- ordered Sn0.375Ge0.625 (P-4m2, tetragonal): DFT (PBEsol) (remark: without LO-TO splitting) top optical phonon 249 cm-1
- WRuNi2 (I-4m2): DFT (r2SCAN) lattice constant a 3.700 Å, lattice constant c 7.340 Å, density 13.30 g/cm³, mean distance to the nearest neighbour 2.606 Å, shortest distance from W to another atom 2.606 Å
- MgNb2Ru3 (P4/mmm): DFT (PBEsol) lowest optical phonon at the zone centre (negative if imaginary) 95.52 cm⁻¹
- BaSiP2O8 (C2/m, monoclinic), ε_[010] = -3%, uniaxial: PET-OMAD-S+D3(BJ) (machine-learned potential) energy relative to the unstrained cell 8.851 meV/atom, uniaxial stress, positive in tension -7.710 GPa